First-principles data

Task: estimate the HSE06 ΔSCF on r2SCAN+rVV10 geometries result for a surface Al atom (bonded to 4 O, and to Cl of the adsorbate; 1.0 Å below the adsorbate-free surface's top heavy atom) beside intact adsorbed TiCl4 on pristine am-Al2O3 surface (coverage 0.90 per nm²) (remark: its lab check passed, but had no case like this; one small patch, and a learned potential made the glass; at best metastable, as a reacted form is lower).
Answer: Al 2p3/2 core-level shift with respect to the substrate line 0.57 eV